DFT results

intermetallic ZrIrSn in P6̄2m, no. 189
functional: r2SCAN+rVV10
ω_p,max: 4.79 eV
ω_p,max/ω_p,mid: 5.8